First-principles data

Calculations on Ba$_{2}$LaTaO$_{6}$ (space group No. 148) with r²SCAN+SOC yield a r2SCAN gap with the coupling of 4.17 eV.

With r²SCAN+SOC, we obtain for KYRuH6 (space group F-43m) a r2SCAN gap with the coupling of 2.53 eV.

Calculations on SrHf$_{7}$O$_{15}$ (space group No. 1) with r²SCAN+SOC yield a r2SCAN gap with the coupling of 4.77 eV.

With r²SCAN+SOC, we obtain for C$_{12}$H$_{14}$BrCuN$_{2}$ (space group No. 2) a r2SCAN gap with the coupling of 1.73 eV.

Calculations on KVO$_{2}$(IO$_{3}$)$_{2}$ (space group No. 14) with r²SCAN+SOC yield a r2SCAN gap with the coupling of 3.04 eV.

Calculations on KSbSe$_{2}$ (space group No. 2) with r²SCAN+SOC yield a r2SCAN gap with the coupling of 1.63 eV.

Calculations on Cs$_{4}$Cd$_{3}$F$_{10}$ (space group No. 139) with r²SCAN+SOC yield a r2SCAN gap with the coupling of 4.37 eV.

With r²SCAN+SOC, we obtain for C$_{13}$H$_{13}$F$_{2}$IN$_{2}$ (space group No. 2) a r2SCAN gap with the coupling of 3.40 eV.

With r²SCAN+SOC, we obtain for Ag$_{2}$MoI$_{4}$O$_{14}$ (space group No. 15) a r2SCAN gap with the coupling of 2.07 eV.

Calculations on Tl3K2RbI6 (space group C2/m) with r²SCAN+SOC yield a r2SCAN gap with the coupling of 3.04 eV.

With r²SCAN+SOC, we obtain for Rb$_{2}$MgTe$_{2}$ (space group No. 72) a r2SCAN gap with the coupling of 2.83 eV.

Calculations on Rb$_{2}$CaTa$_{2}$O$_{7}$ (space group No. 139) with r²SCAN+SOC yield a r2SCAN gap with the coupling of 2.58 eV.